- amorphous InGaZnO4 (a-InGaZnO4), O atom (bonded to 1 In, 1 Ga and 1 Zn; 3.53 Å from the defect) at interstitial H (charge -1; as a hydroxyl; nearest metals In at 2.6 Å, Zn at 2.6 Å, Ga at 2.7 Å, Ga at 2.8 Å and In at 3.0 Å): r²SCAN (remark: not checked against measurements; a learned potential made the glass; metals trap two of the electrons, and in HSE06 such forms are almost never as stable as charge +1; includes a lasting rearrangement of the glass; without the cell's charged background, about 0.2 eV higher per unit of positive charge; with the core hole its sign may differ) initial-state O 1s binding-energy shift (relative to its element's mean in the defect-free film) -0.21 eV, initial-state O 1s binding-energy shift (relative to the same atom without the defect) -0.42 eV